Computed values

We ran DD-PBE0 on HSE06 geometries on the Ba–Nb complex (Ba_{Hf}–Nb_{Hf}) in monoclinic HfO2 (charge -2, spin 1/2, about C1 symmetry, nucleus: Ba with 7 O at 2.37 to 2.59 Å, part of the defect, 3.34 Å from the atom with the most spin) and found that its local spin population from Voronoi analysis is 0.000 electrons.

When the B–H complex (B_{C}–H_{i}) in zinc-blende SiC (3C polytype, charge +1, spin 1/2, about C2v symmetry, nucleus: C with 4 Si at 1.88 to 1.90 Å, 3.1 Å from the atom with the most spin, mean of 2 alike) is calculated with r2SCAN on HSE06 geometries (remark: probably depends on the cell's size), the local spin population from Voronoi analysis is 0.064 electrons.

We ran hybrid DFT (HSE06) on Ta on Hf's site next to a vacancy of O in HfZrO4 (Pc) (polar orthorhombic phase, Hf and Zr in alternate (001) planes, charge -2, spin 1/2, on the O site with 1 Hf and 2 Zr at a mean 2.11 Å, about C1 symmetry, nucleus: Zr with 6 O at 2.16 to 2.46 Å and 1 Ta at 2.83 Å, 2.83 Å from the atom with the most spin) and found that its local spin population from Voronoi analysis is 0.069 electrons, its spin-up minus spin-down s occupation in the atom's PAW sphere is 0.001 electrons, its local p-channel spin population (PAW-sphere projection) is 0.001 electrons, its atomic d spin population ρ_d (PAW sphere) is 0.042 electrons and its f-orbital spin population in the atom's PAW sphere is 0.001 electrons.

When the S–Ni complex (S_{Si}–Ni_{i}) in Si (charge +1, spin 1/2, about C1 symmetry, nucleus: Si with 4 Si at 2.35 to 2.36 Å, 4.64 Å from the atom with the most spin) is calculated with hybrid DFT (HSE06), the local spin population from Voronoi analysis is 0.027 electrons, the spin-up minus spin-down s occupation in the atom's PAW sphere is 0.004 electrons, the local p-channel spin population (PAW-sphere projection) is 0.007 electrons and the atomic d spin population ρ_d (PAW sphere) is 0.001 electrons.